First-principles data

1. cubic NaCl(100) grown on hexagonal CuAlO2(10-10): r2SCAN+rVV10 W_sep 0.288 J/m2, minimum interfacial distance 2.71 Å, potential step due to the interface dipole -0.677 eV
2. SrxPb1−xTiO3 (x = 0.5)/Sr0.5Pb0.5Sn0.5Ti0.5O3 interface, pseudomorphic on Sr0.5Pb0.5Sn0.5Ti0.5O3(001): a dielectric-dependent hybrid with spin–orbit coupling valence band step from the second layer to the first layer 0.265 eV, calculated band gap of the first layer 2.62 eV, calculated band gap of the second layer 3.82 eV
3. cubic CoSi2(111) grown on monoclinic HfO2(10-1): r2SCAN+rVV10 (remark: this method failed a lab check: work of separation) W_sep 1.43 J/m2
4. C15 NdPt2(100)/orthorhombic SrSnO3(101), fit 3: r2SCAN+rVV10 with HSE06 band edges (remark: this method failed a lab check: a barrier's change between two metals on one substrate; 4f levels left out) n-type Schottky barrier 0.0396 eV, p-type Schottky barrier 3.53 eV
5. Sb gate electrode on SiO2: r²SCAN (remark: a learned potential made the glass) WF_eff 4.09 eV, vacuum work function of the separated metal slab 4.20 eV, unrelaxed interfacial separation energy per unit area 0.027 J/m2
6. Na2AlSi3ON5 in #144: r²SCAN formation energy from the elements -1.49 eV/atom
7. La2Y2O5(O2) in C2/m, partner: Ag(001), face: (0 0 1): r2SCAN+rVV10 work of adhesion to Ag(001) (r2SCAN+rVV10) 1.11 J/m2
8. cubic ZnAl2O4(110)/cubic Cu3NbSe4(110) heterointerface: r2SCAN+rVV10 with HSE06 band edges valence band step from the substrate to the film -2.85 eV, conduction band step from the substrate to the film 1.04 eV
9. hexagonal Si3N4(10-10)/rhombohedral Ba3As2O8(01-12) heterointerface: r2SCAN+rVV10 with HSE06 band edges valence band step from the substrate to the film 1.76 eV, conduction band step from the substrate to the film 1.29 eV
10. orthorhombic CaHfO3 in #62, start: r²SCAN: GW (G0W0@r2SCAN) calculated energy gap 6.88 eV
11. fcc Ag(111) grown on orthorhombic perovskite NaMgF3(101): r2SCAN+rVV10 (remark: this method failed a lab check: work of separation) W_sep 0.464 J/m2
12. YHSe in P63/mmc: HSE06 calculated direct gap Eg^dir 2.73 eV, calculated band gap including spin-orbit coupling 2.68 eV
13. I41/amd TbPO4(100) on P63/mmc GaS(0001): r2SCAN+rVV10 W_sep 0.363 J/m2, minimum interfacial distance 2.96 Å, potential step due to the interface dipole 0.189 eV
14. cubic ScSb(100) grown on cubic BaSnO3(100), fit 2: r2SCAN+rVV10 (remark: this method failed a lab check: work of separation) W_sep 1.39 J/m2
15. Ti3WB4 in #47: r²SCAN cell volume per atom 10.4 Å^3/atom
16. trigonal CaO2H2(0001)/hexagonal WS2(0001) heterointerface: r2SCAN+rVV10 with HSE06 band edges valence band step from the substrate to the film -0.565 eV, conduction band step from the substrate to the film 4.07 eV